Q: What does hybrid DFT (HSE06) give for a Hf atom (bonded to 6 O at 1.86 to 2.57 Å; 2.5 Å from the defect's centre; 2.2 Å into the amorphous HfO2 from the SiO2/HfO2 interface nearest the channel's lower face) at interstitial H (charge +1; 1.2 Å into the amorphous HfO2 from the SiO2/HfO2 interface nearest the channel's lower face) in a stack of Si(110)/SiO₂/HfO₂ stack (remark: one small model of the interface)?
A: The ground-state intrinsic atomic orbital (IAO) charge on the hafnium atom is 1.56 e.